Simulation summary

Crystal, Symmetry, Case, Theory, Remark, Maximum host-atom displacement [Å]
Nb2WMo, P4/mmm, "neutral C interstitial, 32-atom cell", DFT (r2SCAN), -, 0.327
trigonal SrCaZn2Si2, "P-3m1, #164", "neutral interstitial Si (Si(i)), cell size N_atoms = 24", DFT (r2SCAN), -, 1.292
tetragonal Ta4Ni5Sn5, "I-4, #82", "neutral Ar in an interstitial position (Ar(i)), cell size N_atoms = 28", DFT (r2SCAN), -, 0.182
hexagonal Yb7Au3, "P63mc, #186", "neutral vacancy on the Yb sublattice (V(Yb)) (site 3 of 3), cell size N_atoms = 40", DFT (r2SCAN), -, 0.287
tetragonal SnGe2Si5, "P-42m, #111", "neutral Cu in an interstitial position (Cu(i)), cell size N_atoms = 32", DFT (r2SCAN), -, 0.050
monoclinic GaB2As2Sb, "Cm, #8", "neutral F in an interstitial position (F(i)), cell size N_atoms = 30", DFT (r2SCAN), -, 0.142
tetragonal Ni3GeSe4, "I-42m, #121", "neutral interstitial Se (Se(i)), cell size N_atoms = 32", DFT (r2SCAN), -, 1.909
trigonal TaSn2, "P3112, #151", "neutral O in an interstitial position (O(i)), cell size N_atoms = 27", DFT (r2SCAN), -, 0.220
tetragonal MnPd14Ag, "P4/mmm, #123", "neutral O in an interstitial position (O(i)), cell size N_atoms = 32", DFT (r2SCAN), -, 0.269
cubic YPd3Se4, "Pm-3n, #223", "neutral H in an interstitial position (H(i)), cell size N_atoms = 32", DFT (r2SCAN), -, 0.182
RaB2PbO6, R-3, "neutral Cu interstitial, 30-atom cell", DFT (r2SCAN), -, 0.898
tetragonal KTiF2Cl2, "P4/mmm, #123", "neutral interstitial K (K(i)), cell size N_atoms = 24", DFT (r2SCAN), -, 1.923
Zn3S2Se, P63mc, "neutral H interstitial, 48-atom cell", DFT (r2SCAN), -, 1.048
monoclinic CaP2N4, "Cc, #9", "neutral vacancy on the Ca sublattice (V(Ca)), cell size N_atoms = 28", DFT (r2SCAN), -, 0.521
trigonal Sc3In3Al2N8, "P3m1, #156", "neutral O in an interstitial position (O(i)), cell size N_atoms = 32", DFT (r2SCAN), -, 0.170
Sc8Te, P-62m, "neutral C interstitial, 27-atom cell", DFT (r2SCAN), -, 0.129
LaMn2Al2C, P4/mmm, "neutral Mn vacancy, 24-atom cell", DFT (r2SCAN), -, 0.542
tetragonal MnGa4Al, "I4/mcm, #140", "neutral H in an interstitial position (H(i)), cell size N_atoms = 24", DFT-PBEsol, -, 0.250
rhombohedral zinc metasilicate (ZnSiO3), "R32, #155", "neutral H in an interstitial position (H(i)), cell size N_atoms = 40", DFT (r2SCAN), -, 0.391
tetragonal La12Y3In, "P4/mmm, #123", "neutral vacancy on the La sublattice (V(La)) (site 1 of 5), cell size N_atoms = 32", DFT (r2SCAN), "doubtful: the cells may differ in a second way, such as a distortion that only some of them made, so their differences needn't come from the stated change", 1.108
tetragonal ScRuRh2B, "P4/mmm, #123", "neutral H in an interstitial position (H(i)), cell size N_atoms = 30", DFT (r2SCAN), -, 0.110
LaPd4P2, P42/mnm, "neutral Pd interstitial, 28-atom cell", DFT (r2SCAN), -, 0.912
trigonal Au3Ag7Zn, "P3, #143", "neutral interstitial Au (Au(i)), cell size N_atoms = 33", DFT (r2SCAN), -, 2.765
monoclinic SnGe8C, "Cm, #8", "neutral interstitial Ge (Ge(i)), cell size N_atoms = 30", DFT (r2SCAN), -, 2.027
triclinic MgCd6HgTe8, "P1, #1", "neutral interstitial Hg (Hg(i)), cell size N_atoms = 32", DFT (r2SCAN), -, 0.169
tetragonal Hf2RuSi2, "P4/mbm, #127", "neutral interstitial Si (Si(i)), cell size N_atoms = 30", DFT (r2SCAN), -, 0.209
trigonal CsGeO6I, "P312, #149", "neutral Li in an interstitial position (Li(i)), cell size N_atoms = 27", hybrid DFT (HSE06), -, 0.154
tetragonal Hf4Mn, "I4/m, #87", "neutral C in an interstitial position (C(i)), cell size N_atoms = 25", DFT (r2SCAN), -, 0.237
hexagonal La3CrAlS7, "P63, #173", "neutral interstitial S (S(i)), cell size N_atoms = 24", DFT (r2SCAN), doubtful: the result may have an error that comes from the set-up or the analysis, 1.650
monoclinic CsClF2, "C2/m, #12", "neutral interstitial Cl (Cl(i)), cell size N_atoms = 32", DFT (r2SCAN), -, 0.610
InAuCuBi, P3m1, "neutral C interstitial, 36-atom cell", DFT (r2SCAN), -, 0.731
rhombohedral ZnIn2GeO6, "R3, #146", "neutral Cu in an interstitial position (Cu(i)), cell size N_atoms = 40", DFT (r2SCAN), -, 0.343